Simulation summary

amorphous HfO2 with 6.7 OH per nm², reaction O-[C4H12NSi]* + HfCp(NMe2)3 → O-Hf(C5H5)(NMe2)2* + [C4H12NSi]NMe2 (HfCp(NMe2)3 = (cyclopentadienyl)tris(dimethylamido)hafnium) at a full inhibitor layer of bis(dimethylamino)dimethylsilane (bound by SiMe2(NMe2)2 + H* → SiC4H12N* + C2H7N; 1.7 per nm²), less one molecule per cell,, 1.19 nm² cell, gas at 10 Pa; transition-state theory on optB88-vdW//r2SCAN+rVV10 (remark: not checked against measurements; from a constrained structure, not a true saddle; one patch of a glass that a learned potential made; with estimated vibrations); log10 of the net turnover frequency in s⁻¹ at 150 °C, neglecting competing reactions: -17.5; log10 of the net turnover frequency in s⁻¹ at 250 °C, neglecting competing reactions: -12.8; log10 of the net turnover frequency in s⁻¹ at 350 °C, neglecting competing reactions: -11.4
bare tungsten(110), reaction Hf(NEtMe)4 → C12H31HfN4* + H* (by C-H scission; Hf(NEtMe)4 = tetrakis(ethylmethylamido)hafnium) at a full inhibitor layer of (dimethylamino)trimethylsilane (bound by SiMe3(NMe2) → SiC5H14N* + ½ H2; 2.0 per nm²), less one molecule per cell,, 1.48 nm² periodic slab, gas held at 10 Pa; transition-state theory on rev-vdW-DF2//r2SCAN+rVV10 (remark: not checked against measurements; with estimated vibrations); log10 of the net turnover frequency in s⁻¹ at 150 °C, neglecting competing reactions: 4.1; log10 of the net turnover frequency in s⁻¹ at 250 °C, neglecting competing reactions: 4.0; log10 of the net turnover frequency in s⁻¹ at 350 °C, neglecting competing reactions: 3.5
a-SiO2 slab with 4.1 surface OH per nm², reaction O-[C3H9Si]* + HfCl4 → O-HfCl3* + [C3H9Si]Cl at a full inhibitor layer of (dimethylamino)trimethylsilane (bound by SiMe3(NMe2) + H* → SiC3H9* + C2H7N; 2.8 per nm²), 1.45 nm² periodic slab, gas held at 10 Pa; transition-state theory on HSE06-D3(BJ)//r2SCAN+rVV10 (remark: not checked against measurements; one patch of a glass that a learned potential made; the slab has a lower form; with estimated vibrations); log10 of the net turnover frequency in s⁻¹ at 150 °C, neglecting competing reactions: -11.8; log10 of the net turnover frequency in s⁻¹ at 250 °C, neglecting competing reactions: -9.8; log10 of the net turnover frequency in s⁻¹ at 350 °C, neglecting competing reactions: -8.3
a-Al2O3 slab with 7.2 surface OH per nm², reaction [C2H5S]* + MoCl5 → Cl* + [C2H5S]MoCl4 at a full inhibitor layer of ethanethiol (bound by EtSH + OH* → C2H5S* + H2O; 4.5 per nm²), 1.11 nm² periodic slab, gas held at 10 Pa; transition-state theory on r2SCAN+rVV10 (remark: not checked against measurements; from a constrained structure, not a true saddle; one patch of a glass that a learned potential made; the slab has a lower form; with estimated vibrations); log10 of the net turnover frequency in s⁻¹ at 250 °C, neglecting competing reactions: 4.1; log10 of the net turnover frequency in s⁻¹ at 400 °C, neglecting competing reactions: 3.3; log10 of the net turnover frequency in s⁻¹ at 550 °C, neglecting competing reactions: 2.3
TiN(111) with a full monolayer of O at the next-layer N lattice sites and 1/3 ML H bonded to O, reaction O-[C5H13O2Si]* + Hf(NMe2)4 → O-Hf(NMe2)3* + [C5H13O2Si]NMe2 (Hf(NMe2)4 = tetrakis(dimethylamido)hafnium) at a full inhibitor layer of trimethoxy(propyl)silane (bound by Si(nPr)(OMe)3 + H* → SiC5H13O2* + CH4O; 1.8 per nm²), 1.62 nm² periodic slab, gas held at 10 Pa; transition-state theory on r2SCAN+rVV10 (remark: not checked against measurements; from a constrained structure, not a true saddle; other bonds change too; the final products' energy is unknown; with estimated vibrations); log10 of the net turnover frequency in s⁻¹ at 150 °C, neglecting competing reactions: -49.0; log10 of the net turnover frequency in s⁻¹ at 250 °C, neglecting competing reactions: -40.7; log10 of the net turnover frequency in s⁻¹ at 350 °C, neglecting competing reactions: -35.0
amorphous Si3N4 with surface densities of 4.3 NH2 and 4.3 NH per nm², reaction C7H5O2* + H* → PhCOOH at a full inhibitor layer of benzoic acid (bound by PhCOOH + NH2* → C7H5O2* + NH3; 4.3 per nm²), simulation cell cross-section 1.16 nm²; transition-state theory on rev-vdW-DF2//r2SCAN+rVV10 (remark: r2SCAN+rVV10 missed its lab check on layers' densities and losses; its edge-sharing tetrahedra may be unusually reactive; one patch of a glass that a learned potential made; other bonds change too; the loss may only thin the layer; the saddle may be that of another motion; the slab has a lower form); log10 of the net turnover frequency in s⁻¹ at 150 °C, neglecting competing reactions: -17.3; log10 of the net turnover frequency in s⁻¹ at 250 °C, neglecting competing reactions: -10.3; log10 of the net turnover frequency in s⁻¹ at 350 °C, neglecting competing reactions: -5.6; log10 of the net turnover frequency in s⁻¹ at 450 °C, neglecting competing reactions: -2.4
bare ruthenium(0001), reaction [C6H13S]* + HfCl4 → Cl* + [C6H13S]HfCl3 at a full inhibitor layer of hexanethiol (bound by HexSH → C6H13S* + ½ H2; 5.7 per nm²), 1.57 nm² periodic slab, gas held at 10 Pa; transition-state theory on r2SCAN+rVV10 (remark: not checked against measurements; from a constrained structure, not a true saddle; the separated products may be too high; the top may be a constrained point on the way into the layer; with estimated vibrations); log10 of the net turnover frequency in s⁻¹ at 150 °C, neglecting competing reactions: -28.3; log10 of the net turnover frequency in s⁻¹ at 250 °C, neglecting competing reactions: -23.0; log10 of the net turnover frequency in s⁻¹ at 350 °C, neglecting competing reactions: -19.4